Calculated properties

- Co1 Fe1 Ga2 (space group C2/m, #12): r²SCAN (remark: doubtful) atomic volume 12.1 Å³/atom
- LuNbS4 (space group I41/a): r²SCAN atomic volume 22.1 Å³/atom